DFT results

Compound & Case & Theory & Remark & Result \\
\hline
(0001)-oriented wurtzite AlN between shorted (111)-oriented aluminum electrodes & 8 cation planes thick, fcc Al strained to fit the film, abrupt single-domain model & LDA on r2SCAN+rVV10 geometries & the same calculation in r2SCAN+rVV10 missed its lab check; an electrode reconstructed; includes any change in the interface's bonding & change in electron barrier height on polarisation reversal (pointing away from the electrode minus towards it) -0.06 eV \\
orthorhombic (Pca2_1) HfO$_2$(001) ferroelectric capacitor with Ta-terminated TaN(111) electrodes at zero bias & 8 cation planes thick, rock-salt TaN strained to fit the film, abrupt single-domain model, polarization counted from cubic fluorite & r2SCAN+rVV10 & this method missed its lab check; an electrode reconstructed; includes any change in the interface's bonding & change in electron barrier height on polarisation reversal (pointing away from the electrode minus towards it) -0.67 eV; electron barrier change ΔΦ$_n$ upon switching, scaled to the thick-film limit (polarization away from the electrode minus toward it) -0.59 eV; eff. screening length -0.047 Å \\
a shorted capacitor of polar (Pca21) Hf0.5Zr0.5O2 (001) between Mo(110) electrodes & 8 cation planes thick, ordered alloy, bcc Mo strained to fit the film, abrupt single-domain model, polarization counted from cubic fluorite, with La in place of all the outermost cations and 1/2 O removed for each outermost cation at its top interface, at the top electrode & LDA on r2SCAN+rVV10 geometries & the same calculation in r2SCAN+rVV10 missed its lab check; includes any change in the interface's bonding & change in electron barrier height on polarisation reversal (pointing away from the electrode minus towards it) 0.69 eV \\
a shorted capacitor of polar (Pca21) Hf0.5Zr0.5O2 (001) between W(110) electrodes & 8 cation planes thick, ordered alloy, bcc W strained to fit the film, abrupt single-domain model, polarization counted from cubic fluorite, with 1/2 O removed and 1/2 N added for each outermost cation at its top interface, at the bottom electrode & LDA on r2SCAN+rVV10 geometries & the same calculation in r2SCAN+rVV10 missed its lab check; includes any change in the interface's bonding & change in electron barrier height on polarisation reversal (pointing away from the electrode minus towards it) -0.32 eV \\
a shorted capacitor of polar (Pca21) Hf0.5Zr0.5O2 (001) between Ta-ended TaC(111) electrodes & 8 cation planes thick, ordered alloy, rock-salt TaC strained to fit the film, abrupt single-domain model, polarization counted from cubic fluorite & PBEsol with a finer k-mesh on r2SCAN+rVV10 geometries & the same calculation in r2SCAN+rVV10 missed its lab check; includes any change in the interface's bonding & change in electron barrier height on polarisation reversal (pointing away from the electrode minus towards it) -0.53 eV \\
orthorhombic (Pca2_1) Hf$_{0.5}$Zr$_{0.5}$O$_2$(001) ferroelectric capacitor with Ti-terminated TiN(111) electrodes at zero bias & 8 cation planes thick, ordered alloy, at +2% biaxial strain, rock-salt TiN strained to fit the film, abrupt single-domain model, polarization counted from cubic fluorite & r2SCAN+rVV10 & this method missed its lab check; a band edge is near the Fermi level in r2SCAN+rVV10, so carriers may spill into the film; includes any change in the interface's bonding & change in electron barrier height on polarisation reversal (pointing away from the electrode minus towards it) 0.50 eV; electron barrier change ΔΦ$_n$ upon switching, scaled to the thick-film limit (polarization away from the electrode minus toward it) 0.59 eV; eff. screening length 0.055 Å \\
tetragonal P4mm KNbO$_3$(001) slab between two Co-terminated CoAl(001) contacts held at the same potential & 17 cation planes thick, ending in KO, CsCl-type CoAl strained to fit the film, abrupt single-domain model & spin-polarized r2SCAN+rVV10 on geometries relaxed without spin & the same calculation in r2SCAN+rVV10 missed its lab check; sensitive to spin; carriers spilled into the film in r2SCAN+rVV10, so barriers and fields reflect a pinned band edge, not the interface; includes any change in the interface's bonding & change in electron barrier height on polarisation reversal (pointing away from the electrode minus towards it) 0.17 eV \\
orthorhombic (Pca2_1) HfO$_2$(001) ferroelectric capacitor with Zr-terminated ZrN(111) electrodes at zero bias & 8 cation planes thick, rock-salt ZrN strained to fit the film, abrupt single-domain model, polarization counted from cubic fluorite & RPBE on r2SCAN+rVV10 geometries & the same calculation in r2SCAN+rVV10 missed its lab check; the electrode is strained by up to 6.9%; includes any change in the interface's bonding & change in electron barrier height on polarisation reversal (pointing away from the electrode minus towards it) 0.48 eV \\
short-circuited SrVO$_3$/BaTiO$_3$/SrVO$_3$ (001) capacitor with a tetragonal P4mm film and SrO-terminated electrodes & 17 cation planes thick, ending in TiO2, cubic perovskite SrVO3 strained to fit the film, abrupt single-domain model & RPBE on r2SCAN+rVV10 geometries & the same calculation in r2SCAN+rVV10 missed its lab check; sensitive to spin; carriers spilled into the film in r2SCAN+rVV10, so barriers and fields reflect a pinned band edge, not the interface; includes any change in the interface's bonding & change in electron barrier height on polarisation reversal (pointing away from the electrode minus towards it) 0.56 eV \\
a shorted capacitor of polar (Pca21) ZrO2 (001) between IrAl(110) electrodes & 8 cation planes thick, CsCl-type IrAl strained to fit the film, abrupt single-domain model, polarization counted from cubic fluorite & PBEsol on r2SCAN+rVV10 geometries & the same calculation in r2SCAN+rVV10 missed its lab check; sensitive to the k-mesh; includes any change in the interface's bonding & change in electron barrier height on polarisation reversal (pointing away from the electrode minus towards it) -0.11 eV \\
a shorted capacitor of tetragonal (P4mm) BaTiO3 (001) between Ag(001) electrodes & 17 cation planes thick, ending in TiO2, fcc Ag strained to fit the film, abrupt single-domain model & RPBE on r2SCAN+rVV10 geometries & the same calculation in r2SCAN+rVV10 missed its lab check; sensitive to the k-mesh; sensitive to spin; carriers spilled into the film in r2SCAN+rVV10, so barriers and fields reflect a pinned band edge, not the interface; includes any change in the interface's bonding & change in electron barrier height on polarisation reversal (pointing away from the electrode minus towards it) 0.06 eV \\
tetragonal P4mm PbTiO$_3$(001) slab between two Co-terminated CoAl(001) contacts held at the same potential & 17 cation planes thick, ending in TiO2, CsCl-type CoAl strained to fit the film, abrupt single-domain model & PBEsol on r2SCAN+rVV10 geometries & the same calculation in r2SCAN+rVV10 missed its lab check; carriers spilled into the film in r2SCAN+rVV10, so barriers and fields reflect a pinned band edge, not the interface; includes any change in the interface's bonding & change in electron barrier height on polarisation reversal (pointing away from the electrode minus towards it) 1.00 eV \\